formula; space group; system; theory; result
Zr5C3Sn2; P-1; neutral Zr vacancy (VZr) (site 2 of 3), supercell size: 30 atoms; PBEsol; density of states within about 0.4 eV of the Fermi level 0.328 states/eV per atom
SrEuAu2Zn4Ge2; Amm2; -; PBEsol; "density of states within about 0.4 eV of the Fermi level 0.914 states/eV per atom; spin polarisation near the Fermi level 65.63 %; shear modulus (Hill average) 36.21 GPa; Young's modulus (Hill average) 94.20 GPa; highest zone-centre vibration of the computed cell 225.1 cm⁻¹; largest spin moment on one atom 6.741 μB"
InAu2Sb; Pmmn; Pb substitutional on In (PbIn), 25% Pb substitution; r2SCAN; density of states within about 0.4 eV of the Fermi level 0.379 states/eV per atom
Nb4Rh; R-3m; -; N12; density of states within about 0.4 eV of the Fermi level 0.973 states/eV per atom